DFT results

With harmonic transition-state theory on r²SCAN+rVV10//rev-vdW-DF2, we obtain for Mo(NH3)I3_ads → MoI3_ads + NH3_ads on Mo2N(001) (β phase, Mo/N surface termination) (remark: the same calculation in rev-vdW-DF2 missed its lab check on barriers; the program warned about an electronic state; may include the slab's own magnetism; no saddle, as the path falls straight to the products; further bonds break past the saddle) a log10 of the reverse rate constant in s⁻¹ at 300 °C, per site at unit coverages of 11.2.